Task: estimate the r2SCAN meta-GGA result for Be1 Ca1 O2 in I-42d.
Answer: enthalpy of formation -2.94 eV/atom

Q: What does r2SCAN meta-GGA give for C1 N2 Ti9 Zn3 in P-3m1?
A: The enthalpy of formation is -0.86 eV/atom.